DFT results

[PBEsol+Gutzwiller] CoNi in P-6m2, bands: pbesol: mass enhancement by the Gutzwiller approximation = 1.38, electronic heat capacity coefficient γ by the Gutzwiller approximation, per formula unit = 14.9 mJ/(mol K²), root-mean-square local moment along one axis by the Gutzwiller approximation, on the most magnetic site = 1.75 μB